Computed values

Calculations on a Cl atom (bonded to Si of the surface) of reacted HfCl4 (split into Cl3Hf (on O) and Cl (on Si)) on dried amorphous SiO2, with strained, exposed Si and 1.4 free OH per nm² (coverage 0.69 per nm²) with HSE06 ΔSCF on r2SCAN+rVV10 geometries (remark: not checked against measurements; one small patch, and a learned potential made the glass; the surface is metastable, as it has a lower form; other products may be lower) yield a Cl 2p3/2 binding energy shift relative to Cl bonded to Hf in gas-phase HfCl₄ of -0.13 eV.